| formula | system | functional | remark | H-Cl distance at the transition state (a bond that the reaction forms) [Å] | Si-Si distance at the transition state (a bond that the reaction forms) [Å] | Si-H distance at the transition state (a bond that the reaction breaks) [Å] | Si-Cl distance at the transition state (a bond that the reaction breaks) [Å] | lower bound on the transition state's imaginary frequency [cm-1] |
|---|---|---|---|---|---|---|---|---|
| Si0.5Ge0.5(100)-(2×1), with one H on each dimer atom | reaction Si-H* + SiH3Cl → Si-SiH3* + HCl, 1.22 nm² cell | r2SCAN+rVV10 | one random arrangement of the alloy | 2.03 | 2.64 | 1.70 | 3.03 | 324 |